{"formula": "Ca2Pd7Al12", "sg": "P-6", "xc": "r2SCAN", "mean Bader basin volume (Ca) [Å³]": 14.0, "mean Bader basin volume (Pd) [Å³]": 30.1, "mean Bader basin volume (Al) [Å³]": 9.6}
{"formula": "C24H26Cd2N4O10", "sg": "P-1", "xc": "r2SCAN+rVV10", "electron mass (at 4° from b) [m_e]": 3.4, "electron mass (at 19° from a) [m_e]": 19, "electron mass (at 18° from the normal to the ab plane) [m_e]": 31}